First-principles data

| Compound | Symmetry | System | expt. | Theory | Remark | ΔH_f [eV per atom] |
|---|---|---|---|---|---|---|
| orthorhombic K2FeGaF7 | Imma | - | - | PBE+U | - | -2.96 |
| orthorhombic In2Ga2SeTe3 | Fmm2 | - | - | WC | doubtful: it includes the strain energy of another functional's geometry | -0.31 |
| monoclinic CsAgCoF4 | P21/c | - | - | PBE+U | - | -2.18 |
| tetragonal HoFe4P2 | P42/mnm | - | - | GGA-PBE | - | -0.71 |
| monoclinic ZrSnGe3SiN8 | Pm | - | - | optB88-vdW | - | -0.39 |
| zinc dichloride | - | 2D sheet | - | LAK | - | -1.43 |
| trigonal WAsBr | P3m1 | - | - | MS2 | doubtful: it includes the strain energy of another functional's geometry | 0.16 |
| tetragonal cuprous telluride | I41/amd | - | Cu2Te (hexagonal, P6/mmm): formation enthalpy -41.8 kJ/mol (298 K) | RPBE | - | 0.12 |